Crystal	Space group	System	Functional	Remark	Classical migration barrier in the [001] direction (no zero-point correction) [eV]	Em along [001] (with ZPE) [eV]
tantalum disilicide (TaSi2)	P6222	C interstitial migration	r2SCAN meta-GGA	not checked against measurements	0.82	0.77